DFT results

We ran r2SCAN meta-GGA on SrVTeO6 (space group P-31c, No. 163) (600 K) and found that its lattice component of thermal conductivity (κl) is 2.0 W/(m K), its kL (no isotope scattering) is 2.0 W/(m K), its phonon thermal conductivity for a grain size of 100 nm is 1.8 W/(m K), its thermal diffusivity of the lattice is 0.72 mm²/s, its constant-volume heat capacity is 2.78 MJ/(m³ K) and its anharmonic linewidth/frequency (heat-capacity-weighted, %) is 7.3. We ran r2SCAN meta-GGA on iodide sodalite (Na4Al3Si3O12I) (600 K) and found that its lattice component of thermal conductivity (κl) is 1.6 W/(m K), its kL (no isotope scattering) is 1.6 W/(m K), its phonon thermal conductivity for a grain size of 100 nm is 1.4 W/(m K), its thermal diffusivity of the lattice is 0.68 mm²/s, its constant-volume heat capacity is 2.30 MJ/(m³ K) and its anharmonic linewidth/frequency (heat-capacity-weighted, %) is 6.3. We ran r2SCAN+rVV10 on ordered Cd0.5Zn0.5Se (space group Pmn21, No. 31) (300 K) and found that its lattice component of thermal conductivity (κl) is 4.6 W/(m K), its kL (no isotope scattering) is 4.7 W/(m K), its phonon thermal conductivity for a grain size of 100 nm is 2.7 W/(m K), its thermal diffusivity of the lattice is 2.9 mm²/s, its constant-volume heat capacity is 1.57 MJ/(m³ K) and its anharmonic linewidth/frequency (heat-capacity-weighted, %) is 2.0. When the magnesium mercury telluride MgHg2Te3 (space group Cc, No. 9) (300 K) is calculated with r2SCAN+rVV10, the lattice contribution to the thermal conductivity parallel to a is 0.42 W/(m K), the LTC along the b-axis is 0.40 W/(m K) and the lattice thermal conductivity along the c axis is 0.50 W/(m K). We ran r2SCAN meta-GGA on hexagonal Li2O2 (300 K) and found that its lattice contribution to the thermal conductivity parallel to a is 7.3 W/(m K), its LTC along the b-axis is 7.3 W/(m K) and its lattice thermal conductivity along the c axis is 5.7 W/(m K). We ran r2SCAN meta-GGA on GeB4O7 (space group Pmn21, No. 31) (600 K) and found that its lattice contribution to the thermal conductivity parallel to a is 5.8 W/(m K), its LTC along the b-axis is 8.5 W/(m K) and its lattice thermal conductivity along the c axis is 7.6 W/(m K). We ran r2SCAN+U on Ba2BiFeO6 (space group Fm-3m) (at 600 K) and found that its lattice component of thermal conductivity (κl) is 2.7 W/(m K), its kL (no isotope scattering) is 2.7 W/(m K), its phonon thermal conductivity for a grain size of 100 nm is 2.3 W/(m K), its thermal diffusivity of the lattice is 0.95 mm²/s, its constant-volume heat capacity is 2.81 MJ/(m³ K) and its anharmonic linewidth/frequency (heat-capacity-weighted, %) is 7.1. When the gallium aluminum sulfide GaAlS3 (space group Cmc21, No. 36) (300 K) is calculated with r2SCAN+rVV10, the lattice contribution to the thermal conductivity parallel to a is 12 W/(m K), the LTC along the b-axis is 1.7 W/(m K) and the lattice thermal conductivity along the c axis is 12 W/(m K). When the zinc aluminum sulfide ZnAl4S7 (space group Pmn21, No. 31) (600 K) is calculated with r2SCAN+rVV10, the lattice contribution to the thermal conductivity parallel to a is 1.4 W/(m K), the LTC along the b-axis is 1.5 W/(m K) and the lattice thermal conductivity along the c axis is 2.1 W/(m K). When AuSbTe (space group C2/c) (at 600 K) is calculated with r2SCAN+rVV10, the lattice component of thermal conductivity (κl) is 1.1 W/(m K), the kL (no isotope scattering) is 1.1 W/(m K), the phonon thermal conductivity for a grain size of 100 nm is 0.88 W/(m K), the thermal diffusivity of the lattice is 0.75 mm²/s, the constant-volume heat capacity is 1.51 MJ/(m³ K) and the anharmonic linewidth/frequency (heat-capacity-weighted, %) is 3.0. When Na2Sb4O7 (space group C2/c) (at 300 K) is calculated with r2SCAN meta-GGA, the lattice contribution to the thermal conductivity parallel to a is 1.1 W/(m K), the LTC along the b-axis is 1.3 W/(m K) and the lattice thermal conductivity along the c axis is 1.9 W/(m K). We ran r2SCAN meta-GGA on the yttrium copper oxide YCu2O4 (space group C2/c, No. 15) (300 K) and found that its lattice contribution to the thermal conductivity parallel to a is 19 W/(m K), its LTC along the b-axis is 19 W/(m K) and its lattice thermal conductivity along the c axis is 19 W/(m K). When σ-Ta2Al (space group P42/mnm, No. 136) (300 K) is calculated with r2SCAN meta-GGA (remark: metallic, and in good metals electrons carry most of the heat; the lattice part leaves out scattering by electrons, so may be too high), the lattice component of thermal conductivity (κl) is 22 W/(m K), the kL (no isotope scattering) is 22 W/(m K), the phonon thermal conductivity for a grain size of 100 nm is 10 W/(m K), the thermal diffusivity of the lattice is 9.7 mm²/s, the constant-volume heat capacity is 2.25 MJ/(m³ K) and the anharmonic linewidth/frequency (heat-capacity-weighted, %) is 0.34. In experiments on it, the thermal conductivity is 11.1 W/(m K). We ran r2SCAN meta-GGA on the silver indium oxide AgIn5O8 (space group F-43m, No. 216) (300 K) and found that its lattice component of thermal conductivity (κl) is 2.2 W/(m K), its kL (no isotope scattering) is 2.2 W/(m K), its phonon thermal conductivity for a grain size of 100 nm is 1.8 W/(m K), its thermal diffusivity of the lattice is 0.88 mm²/s, its constant-volume heat capacity is 2.44 MJ/(m³ K) and its anharmonic linewidth/frequency (heat-capacity-weighted, %) is 2.6. We ran r2SCAN meta-GGA on the lanthanum indium oxide LaInO3 (space group P21/m, No. 11) (600 K) and found that its lattice contribution to the thermal conductivity parallel to a is 2.9 W/(m K), its LTC along the b-axis is 4.3 W/(m K) and its lattice thermal conductivity along the c axis is 2.0 W/(m K). We ran r2SCAN+rVV10 on the barium gadolinium selenide BaGd2Se4 (space group Pnma, No. 62) (300 K) and found that its lattice contribution to the thermal conductivity parallel to a is 1.4 W/(m K), its LTC along the b-axis is 3.5 W/(m K) and its lattice thermal conductivity along the c axis is 1.7 W/(m K). We ran r2SCAN meta-GGA on ordered In0.75Ga0.25N (space group Cm, No. 8) (600 K) and found that its lattice component of thermal conductivity (κl) is 24 W/(m K), its kL (no isotope scattering) is 24 W/(m K), its phonon thermal conductivity for a grain size of 100 nm is 12 W/(m K), its thermal diffusivity of the lattice is 9.0 mm²/s, its constant-volume heat capacity is 2.65 MJ/(m³ K) and its anharmonic linewidth/frequency (heat-capacity-weighted, %) is 0.83. We ran r2SCAN+U on the magnesium cobalt chromium oxide MgCoCr4O8 (space group I-4m2, No. 119) (300 K) and found that its lattice contribution to the thermal conductivity parallel to a is 49 W/(m K), its LTC along the b-axis is 49 W/(m K) and its lattice thermal conductivity along the c axis is 45 W/(m K). We ran r2SCAN+U on VB4O7 (space group Cmcm) (at 300 K) and found that its lattice component of thermal conductivity (κl) is 31 W/(m K), its kL (no isotope scattering) is 31 W/(m K), its phonon thermal conductivity for a grain size of 100 nm is 15 W/(m K), its thermal diffusivity of the lattice is 11 mm²/s, its constant-volume heat capacity is 2.69 MJ/(m³ K) and its anharmonic linewidth/frequency (heat-capacity-weighted, %) is 0.70. When the strontium aluminum oxide SrAl4O7 (space group C2/c, No. 15) (600 K) is calculated with r2SCAN meta-GGA, the lattice component of thermal conductivity (κl) is 4.5 W/(m K), the kL (no isotope scattering) is 4.5 W/(m K), the phonon thermal conductivity for a grain size of 100 nm is 3.6 W/(m K), the thermal diffusivity of the lattice is 1.6 mm²/s, the constant-volume heat capacity is 2.80 MJ/(m³ K) and the anharmonic linewidth/frequency (heat-capacity-weighted, %) is 2.4. We ran r2SCAN+rVV10 on ordered Hg0.75Cd0.25Te (space group Pmn21, No. 31) (300 K) and found that its lattice contribution to the thermal conductivity parallel to a is 0.44 W/(m K), its LTC along the b-axis is 0.37 W/(m K) and its lattice thermal conductivity along the c axis is 0.46 W/(m K). We ran r2SCAN meta-GGA on kyawthuite (BiSbO4) (600 K) and found that its lattice contribution to the thermal conductivity parallel to a is 4.0 W/(m K), its LTC along the b-axis is 3.3 W/(m K) and its lattice thermal conductivity along the c axis is 4.5 W/(m K). We ran r2SCAN+rVV10 on the calcium magnesium telluride CaMgTe2 (space group R-3m, No. 166) (300 K) and found that its lattice contribution to the thermal conductivity parallel to a is 3.4 W/(m K), its LTC along the b-axis is 3.4 W/(m K) and its lattice thermal conductivity along the c axis is 4.2 W/(m K). We ran r2SCAN meta-GGA on Hf2FePtBi2 intermetallic (space group I-42d, No. 122) (600 K) and found that its lattice component of thermal conductivity (κl) is 3.4 W/(m K), its kL (no isotope scattering) is 3.4 W/(m K), its phonon thermal conductivity for a grain size of 100 nm is 2.5 W/(m K), its thermal diffusivity of the lattice is 1.7 mm²/s, its constant-volume heat capacity is 1.95 MJ/(m³ K) and its anharmonic linewidth/frequency (heat-capacity-weighted, %) is 1.6.